Crystal & Symmetry & Method & Remark & Energy relative to the composition-weighted average of Ra₂SrS₃ and Ra₂SrSe₃ in their Immm forms [meV atom⁻¹] \\
\hline
ordered Ra₂SrSe₁.₅S₁.₅ & C2, monoclinic & HSE12 & doubtful: it includes the strain energy of another functional's geometry & 6.965 \\